DFT results

[r2SCAN meta-GGA] Hg3Ca [P6_3/mmc, no. 194], cell and coordinates from the r²SCAN meta-GGA: (ρ₀λ)_a, constant mean free path = 13.4 ×10⁻¹⁶ Ω m², resistivity–mean free path product for transport along c, constant-λ approximation = 11.2 ×10⁻¹⁶ Ω m², ρ×λ figure of merit (constant mean free path, from the isotropic average of the conductivity tensor) = 12.6 ×10⁻¹⁶ Ω m²
[LAK] Rh5Y [P6/mmm, no. 191] (remark: not checked against measurements; the lattice has imaginary phonons at 295 K in one or more functionals): (ρ₀λ)_a, constant mean free path = 8.74 ×10⁻¹⁶ Ω m², resistivity–mean free path product for transport along c, constant-λ approximation = 5.46 ×10⁻¹⁶ Ω m², direction-averaged ρ₀λ product (constant mean free path approximation) = 7.29 ×10⁻¹⁶ Ω m²
[LAK] A15 V3Sb [Pm-3n], r2SCAN structure: ρ₀λ product (constant mean free path approximation) = 34.2 ×10⁻¹⁶ Ω m²
[HSE06 hybrid DFT] Ru7Sc4Ge6 [Im-3m, no. 229], cell and coordinates from the r²SCAN meta-GGA: ρ₀λ product (constant mean free path approximation) = 27.9 ×10⁻¹⁶ Ω m²
[RPBE] molybdenum phosphide (MoP) [P-6m2, no. 187] (remark: not checked against measurements): (ρ₀λ)_a, constant mean free path = 12.9 ×10⁻¹⁶ Ω m², resistivity–mean free path product for transport along c, constant-λ approximation = 9.16 ×10⁻¹⁶ Ω m², direction-averaged ρ₀λ product (constant mean free path approximation) = 11.3 ×10⁻¹⁶ Ω m²
[LAK] Zn17La2 [R-3m, no. 166], cell and coordinates from the r²SCAN meta-GGA: (ρ₀λ)_a, constant mean free path = 22.1 ×10⁻¹⁶ Ω m², resistivity–mean free path product for transport along c, constant-λ approximation = 20.8 ×10⁻¹⁶ Ω m², ρ×λ figure of merit (constant mean free path, from the isotropic average of the conductivity tensor) = 21.6 ×10⁻¹⁶ Ω m²
[DFT (PBEsol)] InPdCa [Pnma, no. 62], geometry optimized at the r²SCAN level, axis convention b < a < c: (ρ₀λ)_a, constant mean free path = 18.8 ×10⁻¹⁶ Ω m², ρ₀λ product along b (constant mean free path approximation) = 11.5 ×10⁻¹⁶ Ω m², resistivity–mean free path product for transport along c, constant-λ approximation = 23.7 ×10⁻¹⁶ Ω m², ρ×λ figure of merit (constant mean free path, from the isotropic average of the conductivity tensor) = 16.4 ×10⁻¹⁶ Ω m²
[r²SCAN + spin-orbit coupling] Ni2MgLa2 [P4/mbm, no. 127], cell and coordinates from the r²SCAN meta-GGA: (ρ₀λ)_a, constant mean free path = 20.2 ×10⁻¹⁶ Ω m², resistivity–mean free path product for transport along c, constant-λ approximation = 14.1 ×10⁻¹⁶ Ω m², ρ×λ figure of merit (constant mean free path, from the isotropic average of the conductivity tensor) = 17.7 ×10⁻¹⁶ Ω m²
[DFT (PBEsol)] Mo2CoB2 [Immm] (remark: not checked against measurements): (ρ₀λ)_a, constant mean free path = 10.4 ×10⁻¹⁶ Ω m², ρ₀λ product along b (constant mean free path approximation) = 8.75 ×10⁻¹⁶ Ω m², resistivity–mean free path product for transport along c, constant-λ approximation = 13.8 ×10⁻¹⁶ Ω m², direction-averaged ρ₀λ product (constant mean free path approximation) = 10.6 ×10⁻¹⁶ Ω m²
[LAK] Sn4Au3Li [P6_3mc, no. 186], cell and coordinates from the r²SCAN meta-GGA: (ρ₀λ)_a, constant mean free path = 16.1 ×10⁻¹⁶ Ω m², resistivity–mean free path product for transport along c, constant-λ approximation = 40.1 ×10⁻¹⁶ Ω m², ρ×λ figure of merit (constant mean free path, from the isotropic average of the conductivity tensor) = 20.1 ×10⁻¹⁶ Ω m²
[LAK] body-centered cubic sodium, cell and coordinates from the r²SCAN meta-GGA: ρ₀λ product (constant mean free path approximation) = 14.3 ×10⁻¹⁶ Ω m²
[HSE06 hybrid DFT] half-Heusler CuMgSb, cell and coordinates from the r²SCAN meta-GGA: ρ₀λ product (constant mean free path approximation) = 66.0 ×10⁻¹⁶ Ω m²
[DFT (PBEsol)] Cd3Y [Cmcm, no. 63], r²SCAN geometry, c < a < b setting: (ρ₀λ)_a, constant mean free path = 19.4 ×10⁻¹⁶ Ω m², ρ₀λ product along b (constant mean free path approximation) = 17.7 ×10⁻¹⁶ Ω m², resistivity–mean free path product for transport along c, constant-λ approximation = 11.9 ×10⁻¹⁶ Ω m², ρ×λ figure of merit (constant mean free path, from the isotropic average of the conductivity tensor) = 15.6 ×10⁻¹⁶ Ω m²
[RPBE] Heusler SnCuRh2 [Fm-3m, no. 225] (remark: not checked against measurements): ρ₀λ product (constant mean free path approximation) = 14.1 ×10⁻¹⁶ Ω m²
[DFT (PBEsol)] Sn2Zr [Fddd, no. 70], r2SCAN-relaxed structure, a < b < c: (ρ₀λ)_a, constant mean free path = 15.8 ×10⁻¹⁶ Ω m², ρ₀λ product along b (constant mean free path approximation) = 18.4 ×10⁻¹⁶ Ω m², resistivity–mean free path product for transport along c, constant-λ approximation = 19.3 ×10⁻¹⁶ Ω m², ρ×λ figure of merit (constant mean free path, from the isotropic average of the conductivity tensor) = 17.7 ×10⁻¹⁶ Ω m²
[r2SCAN meta-GGA] Mg4BaGe3 [P4/mmm, no. 123], cell and coordinates from the r²SCAN meta-GGA (remark: its Fermi surface is small, so slight doping could change this greatly): (ρ₀λ)_a, constant mean free path = 165 ×10⁻¹⁶ Ω m², resistivity–mean free path product for transport along c, constant-λ approximation = 195 ×10⁻¹⁶ Ω m², ρ×λ figure of merit (constant mean free path, from the isotropic average of the conductivity tensor) = 174 ×10⁻¹⁶ Ω m²
[TASK] θ-Ga2Cu (remark: not checked against measurements): (ρ₀λ)_a, constant mean free path = 9.10 ×10⁻¹⁶ Ω m², resistivity–mean free path product for transport along c, constant-λ approximation = 14.3 ×10⁻¹⁶ Ω m², direction-averaged ρ₀λ product (constant mean free path approximation) = 10.4 ×10⁻¹⁶ Ω m²
[HSE06 hybrid DFT] Ni3N [P6322], r2SCAN structure: (ρ₀λ)_a, constant mean free path = 19.2 ×10⁻¹⁶ Ω m², resistivity–mean free path product for transport along c, constant-λ approximation = 9.65 ×10⁻¹⁶ Ω m², ρ×λ figure of merit (constant mean free path, from the isotropic average of the conductivity tensor) = 14.5 ×10⁻¹⁶ Ω m²
[HSE06 hybrid DFT] V3B4 [Immm], r2SCAN structure, axes a < b < c: (ρ₀λ)_a, constant mean free path = 8.49 ×10⁻¹⁶ Ω m², ρ₀λ product along b (constant mean free path approximation) = 10.5 ×10⁻¹⁶ Ω m², resistivity–mean free path product for transport along c, constant-λ approximation = 10.8 ×10⁻¹⁶ Ω m², ρ×λ figure of merit (constant mean free path, from the isotropic average of the conductivity tensor) = 9.83 ×10⁻¹⁶ Ω m²
[DFT (PBEsol)] MnP-type NiSi [Pnma], r2SCAN structure, axes b < a < c: (ρ₀λ)_a, constant mean free path = 10.5 ×10⁻¹⁶ Ω m², ρ₀λ product along b (constant mean free path approximation) = 12.8 ×10⁻¹⁶ Ω m², resistivity–mean free path product for transport along c, constant-λ approximation = 14.5 ×10⁻¹⁶ Ω m², ρ×λ figure of merit (constant mean free path, from the isotropic average of the conductivity tensor) = 12.4 ×10⁻¹⁶ Ω m²
[r2SCAN meta-GGA] Pt2CaGe2 [P4/nmm, no. 129] (remark: not checked against measurements; the phonons aren't converged; the lattice has imaginary phonons at 295 K in one or more functionals): (ρ₀λ)_a, constant mean free path = 9.53 ×10⁻¹⁶ Ω m², resistivity–mean free path product for transport along c, constant-λ approximation = 85.3 ×10⁻¹⁶ Ω m², direction-averaged ρ₀λ product (constant mean free path approximation) = 13.5 ×10⁻¹⁶ Ω m²
[HSE06 hybrid DFT] In3Rh2Ti3 [P-62m, no. 189], cell and coordinates from the r²SCAN meta-GGA: (ρ₀λ)_a, constant mean free path = 61.3 ×10⁻¹⁶ Ω m², resistivity–mean free path product for transport along c, constant-λ approximation = 20.1 ×10⁻¹⁶ Ω m², ρ×λ figure of merit (constant mean free path, from the isotropic average of the conductivity tensor) = 36.4 ×10⁻¹⁶ Ω m²
[HSE06 hybrid DFT] Cu4CsSe3 [P4/mmm, no. 123], cell and coordinates from the r²SCAN meta-GGA: (ρ₀λ)_a, constant mean free path = 23.9 ×10⁻¹⁶ Ω m², resistivity–mean free path product for transport along c, constant-λ approximation = 142 ×10⁻¹⁶ Ω m², ρ×λ figure of merit (constant mean free path, from the isotropic average of the conductivity tensor) = 33.1 ×10⁻¹⁶ Ω m²
[r²SCAN + spin-orbit coupling] GaAu [Pnma, no. 62], geometry optimized at the r²SCAN level, axis convention b < a < c: (ρ₀λ)_a, constant mean free path = 9.63 ×10⁻¹⁶ Ω m², ρ₀λ product along b (constant mean free path approximation) = 15.4 ×10⁻¹⁶ Ω m², resistivity–mean free path product for transport along c, constant-λ approximation = 19.7 ×10⁻¹⁶ Ω m², ρ×λ figure of merit (constant mean free path, from the isotropic average of the conductivity tensor) = 13.7 ×10⁻¹⁶ Ω m²
[DFT (PBEsol)] Pd3Ca2Ge [R-3m, no. 166], cell and coordinates from the r²SCAN meta-GGA: (ρ₀λ)_a, constant mean free path = 26.6 ×10⁻¹⁶ Ω m², resistivity–mean free path product for transport along c, constant-λ approximation = 12.6 ×10⁻¹⁶ Ω m², ρ×λ figure of merit (constant mean free path, from the isotropic average of the conductivity tensor) = 19.4 ×10⁻¹⁶ Ω m²
[r2SCAN meta-GGA] BaSb3 [C2/m, no. 12], r²SCAN geometry, cell setting with c < b < a (remark: without dispersion, so weakly bound layers or chains may lie too far apart): ρ×λ figure of merit (constant mean free path, from the isotropic average of the conductivity tensor) = 133 ×10⁻¹⁶ Ω m²
[HSE06 hybrid DFT] digenite (Cu9S5), cell and coordinates from the r²SCAN meta-GGA: (ρ₀λ)_a, constant mean free path = 23.6 ×10⁻¹⁶ Ω m², resistivity–mean free path product for transport along c, constant-λ approximation = 93.6 ×10⁻¹⁶ Ω m², ρ×λ figure of merit (constant mean free path, from the isotropic average of the conductivity tensor) = 31.4 ×10⁻¹⁶ Ω m²
[HSE06 hybrid DFT] Nb7Ru6B8 [P6/m], r2SCAN structure: (ρ₀λ)_a, constant mean free path = 49.2 ×10⁻¹⁶ Ω m², resistivity–mean free path product for transport along c, constant-λ approximation = 12.2 ×10⁻¹⁶ Ω m², ρ×λ figure of merit (constant mean free path, from the isotropic average of the conductivity tensor) = 24.5 ×10⁻¹⁶ Ω m²
[HSE06 hybrid DFT] WAl5 [P6_322, no. 182] (remark: not checked against measurements): (ρ₀λ)_a, constant mean free path = 23.4 ×10⁻¹⁶ Ω m², resistivity–mean free path product for transport along c, constant-λ approximation = 30.2 ×10⁻¹⁶ Ω m², direction-averaged ρ₀λ product (constant mean free path approximation) = 25.3 ×10⁻¹⁶ Ω m²
[HSE06 hybrid DFT] Ba3Hg10In [Immm], r2SCAN structure, axes a < b < c: (ρ₀λ)_a, constant mean free path = 23.3 ×10⁻¹⁶ Ω m², ρ₀λ product along b (constant mean free path approximation) = 35.5 ×10⁻¹⁶ Ω m², resistivity–mean free path product for transport along c, constant-λ approximation = 25.3 ×10⁻¹⁶ Ω m², ρ×λ figure of merit (constant mean free path, from the isotropic average of the conductivity tensor) = 27.1 ×10⁻¹⁶ Ω m²
[r²SCAN + spin-orbit coupling] Hg2K [Imma, no. 74], r2SCAN-relaxed structure, a < b < c: (ρ₀λ)_a, constant mean free path = 19.1 ×10⁻¹⁶ Ω m², ρ₀λ product along b (constant mean free path approximation) = 16.6 ×10⁻¹⁶ Ω m², resistivity–mean free path product for transport along c, constant-λ approximation = 23.2 ×10⁻¹⁶ Ω m², ρ×λ figure of merit (constant mean free path, from the isotropic average of the conductivity tensor) = 19.3 ×10⁻¹⁶ Ω m²
[r2SCAN meta-GGA] Zn12Y [I4/mmm, no. 139], cell and coordinates from the r²SCAN meta-GGA: (ρ₀λ)_a, constant mean free path = 20.0 ×10⁻¹⁶ Ω m², resistivity–mean free path product for transport along c, constant-λ approximation = 11.1 ×10⁻¹⁶ Ω m², ρ×λ figure of merit (constant mean free path, from the isotropic average of the conductivity tensor) = 15.8 ×10⁻¹⁶ Ω m²